Calculated properties

LaNiCuGa [R3m] by HSE03 -> B_0 80 GPa